Calculated properties

Compound	Symmetry	Theory	Remark	Energy relative to the composition-weighted average of ScAlO$_{3}$ and InAlO$_{3}$ in their R3c forms [meV/atom]
ScInAl$_{2}$O$_{6}$ (scandium indium aluminum oxide)	R3	DFT-PBEsol	doubtful: it includes the strain energy of another functional's geometry	4.789